Simulation summary

Mo₂Ru₅AlB₂ (P4/mbm, no. 127) / r²SCAN / absorption of a small sphere in water (400 to 700 nm): 8.7 μm²/μm³ / absorption of a small sphere in water (700 to 1350 nm): 2.6 μm²/μm³
LaCuGa₂ (Cmcm, no. 63) / r²SCAN / absorption of a small sphere in water (400 to 700 nm): 13 μm²/μm³ / absorption of a small sphere in water (700 to 1350 nm): 3.8 μm²/μm³
ScZr₆Zn₂ (C2/m, no. 12) / r²SCAN / absorption of a small sphere in water (400 to 700 nm): 14 μm²/μm³ / absorption of a small sphere in water (700 to 1350 nm): 4.6 μm²/μm³
Sc3Zr5N8 (R-3m) / r²SCAN / absorption of a small sphere in water (400 to 700 nm): 50 μm²/μm³ / absorption of a small sphere in water (700 to 1350 nm): 1.8 μm²/μm³
Sc₄Pd₇Ge₆ (Im3̄m, no. 229) / r²SCAN / absorption of a small sphere in water (400 to 700 nm): 18 μm²/μm³ / absorption of a small sphere in water (700 to 1350 nm): 5.0 μm²/μm³
Ti₂CrAg (P4/mmm, no. 123) / r²SCAN / absorption of a small sphere in water (400 to 700 nm): 13 μm²/μm³ / absorption of a small sphere in water (700 to 1350 nm): 4.6 μm²/μm³
Ba2RhPtIn6 (Immm) / r²SCAN / absorption of a small sphere in water (400 to 700 nm): 16 μm²/μm³ / absorption of a small sphere in water (700 to 1350 nm): 4.0 μm²/μm³
TmMnGe (P6̄2m, no. 189) / r²SCAN / absorption of a small sphere in water (400 to 700 nm): 14 μm²/μm³ / absorption of a small sphere in water (700 to 1350 nm): 5.3 μm²/μm³